GeSi4C (space group No. 156) was studied in PBE, where its electronic DOS in a window of about ±0.4 eV centered on the Fermi energy equals 0.114 states/eV per atom.
Within PBE, the LaNiBN(100) surface (space group No. 129) (d_slab = 5.6 Å) (remark: doubtful: it includes the strain energy of another functional's geometry) is found to have a surface formation energy of 1.53 J m-2.